Computed values

ZrNiCuAl in P-3m1 was studied in AM05, where its density of states within about 0.4 eV of the Fermi energy equals 0.539 states/eV per atom.

Within r2SCAN, Cu_Ir (next to 6 Ir and 6 Ta) in Ir₅Ta₄ in I4/mmm (site fraction 1/15) is found to have a density of states within about 0.4 eV of the Fermi energy of 0.629 states/eV per atom.

Fe_Cu in Cu3Au-type Cu₃Pt (site fraction 1/24) was studied in LDA, where its density of states within about 0.4 eV of the Fermi energy equals 0.473 states/eV per atom, its degree of spin polarisation around EF equals -14.16 %, its total magnetization of the cell equals 3.917 Bohr magnetons and its maximum local spin moment equals 2.986 Bohr magnetons.

Within HSE06, As substituting for Si in YSi2 in P6/mmm (12.5% As) is found to have a density of states within about 0.4 eV of the Fermi energy of 0.399 states/eV per atom.

Co₂HfP₂ in P-3m1 was studied in r2SCAN, where its density of states within about 0.4 eV of the Fermi energy equals 0.677 states/eV per atom.

Sn substituting for In (site 2 of 4) in In4N3P in P3m1 (1 in 16) was studied in r2SCAN, where its density of states within about 0.4 eV of the Fermi energy equals 0.085 states/eV per atom.

Within PBEsol, Al₄Ga₂PdY in P4/mmm is found to have a density of states within about 0.4 eV of the Fermi energy of 0.237 states/eV per atom.

V_F⁰ (site 2 of 3) in HgAgF₆ in P-1 (supercell size: 32 atoms) was studied in LDA (remark: doubtful: the average over energy may be far from the value at the Fermi level itself, and can even change the other way), where its density of states within about 0.4 eV of the Fermi energy equals 0.311 states/eV per atom.

Within HSE06, a neutral C vacancy (next to 3 Hf and 3 Ti) in Hf2WTiC4 in R3m (32-atom cell) is found to have a density of states within about 0.4 eV of the Fermi energy of 0.203 states/eV per atom.

Within LDA, Bi_Si (site 8 of 8) in Si₄CGe₃ in Pmm2 (with 12.5% bismuth) is found to have a density of states within about 0.4 eV of the Fermi energy of 0.216 states/eV per atom.

In_B (next to 2 C) in boron carbide (B₁₃C₂) (site fraction 1/26) was studied in BEEF-vdW, where its density of states within about 0.4 eV of the Fermi energy equals 0.119 states/eV per atom.

UNi4Sn in F-43m was studied in r2SCAN, where its density of states within about 0.4 eV of the Fermi energy equals 1.071 states/eV per atom, its degree of spin polarisation around EF equals 39.58 % and its maximum local spin moment equals 1.441 Bohr magnetons.

SnGa₂La₂ in P4/mbm was studied in PBEsol, where its density of states within about 0.4 eV of the Fermi energy equals 0.618 states/eV per atom.

Within TM, ZrHf₃Mg₃ in P6₃/m is found to have a density of states within about 0.4 eV of the Fermi energy of 0.850 states/eV per atom.

Nb4Al2CN in P-3m1 was studied in MS2, where its density of states within about 0.4 eV of the Fermi energy equals 0.349 states/eV per atom.

O substituting for N in V3AsN in Cmcm (1 in 6) was studied in PBEsol, where its density of states within about 0.4 eV of the Fermi energy equals 0.913 states/eV per atom.